Computed values

c-indium oxide, defect pair of a C substitutional on O and H in an interstitial position (C_O–H_i), charge 0, spin 1/2, about C1 symmetry, nucleus: In with 5 O at 2.12 to 2.22 Å, 1 H at 2.21 Å and 1 C at 2.48 Å, 2.48 Å from the atom with the most spin
functional: HSE06
remark: this charge is never the stable one; the isotropic part lacks core polarization
isotropic hyperfine coupling constant a_iso for ¹¹⁵In: 34.1 MHz
¹¹⁵In anisotropic HF coupling A_aniso (A∥ = A_iso + 2A_aniso): 23.4 MHz